Simulation summary

Crystal  Space group  Theory  Result
Mg2Rh2Ge  P4/mbm  r²SCAN  absorption cross section per unit volume of a small sphere in water from 400 to 700 nm 20 μm²/μm³; absorption cross section per unit volume of a small sphere in water from 700 to 1350 nm 6.1 μm²/μm³
Zr2Ti4In3  C2/m, no. 12  r²SCAN  total magnetic moment per atom 0.00 Bohr magnetons per atom
Mg3InN  Pm-3m, no. 221  r²SCAN  g(E_F) 0.26 per eV per atom
YTiSb  I4/mmm, no. 139  r²SCAN  density of states at the Fermi level with spin-orbit coupling 0.60 per eV per atom
Sr2MgIr3Sb4  P-4m2, no. 115  r²SCAN  real dielectric function ε_1(633 nm) -2.2; imaginary permittivity ε″ at 633 nm 8.2
Fr2TbAgBr6  Fm-3m, no. 225  r2SCAN+rVV10  cell volume per atom 35.2 A^3/atom
CaYSn6  P4/mmm  r²SCAN  ε_2^inter(0.5 eV) 103; ε_2^inter(0.75 eV) 87; ε_2^inter(1 eV) 73; ε_2^inter(1.25 eV) 53; ε_2^inter(1.5 eV) 41; ε_2^inter(2 eV) 22
C16H13Cl2N3S  C2/c, no. 15  r2SCAN+rVV10  minimum hydrogen–nitrogen bond distance d_min 1.02 Å; minimum carbon–hydrogen bond distance d_min 1.08 Å; minimum carbon–nitrogen bond distance d_min 1.33 Å; shortest C–C bond length 1.37 Å; minimum carbon–sulfur bond distance d_min 1.70 Å; minimum carbon–chlorine bond distance d_min 1.78 Å
Ta2SnB  P63/mmc  r²SCAN  ε_2^inter(0.5 eV) 28; ε_2^inter(0.75 eV) 26; ε_2^inter(1 eV) 23; ε_2^inter(1.25 eV) 32; ε_2^inter(1.5 eV) 22; ε_2^inter(2 eV) 12
CsUO3  Pm-3m, no. 221  r2SCAN+U  energy above hull (E_hull) 0.0 meV atom⁻¹; mass density 8.22 g cm⁻³
Ca2LaPt  Pnma, no. 62  r²SCAN  saturation magnetic polarisation J_s 0.046 T; electron spin polarisation at ε_F 10 %
KInP  C2/m  r2SCAN+rVV10  shear modulus of elasticity 10.6 GPa; elastic modulus 28.6 GPa; Poisson's ratio ν 0.35; mass density 3.58 g cm⁻³; modulus of hydrostatic compression 32.1 GPa; elastic anisotropy (universal index) 16